First-principles data

Sr₂HgGe(110) surface (Fm-3m), film 13.6 angstroms in thickness | AM05 | vacuum work function: 2.09 eV